DFT (PBEsol) gives Se substituting for P in Sr3MgP (Pm-3m) (1 in 8) (remark: doubtful) a substitutional energy of -1.2 eV.